1. Ga at the Σ7 (321)[-111] symmetric tilt grain boundary in fcc Al, one solute atom per 1.19 nm²: r²SCAN (remark: this method missed its lab check) min E_seg vs. substitutional solute in bulk Al (E_seg < 0: segregation favored) -0.29 eV